DFT results

Task: estimate the DFT-PBE result for hexagonal Mn₄Cr₃C₃ (P6₃mc) (no spin).
Answer: G-modulus 125 GPa and Young's modulus E 331 GPa

Q: What does DFT (r2SCAN) give for cubic Hg₃Te₂I₂ (I2₁3)?
A: The electronic dielectric permittivity ε_el (r2SCAN meta-GGA) is 6.95.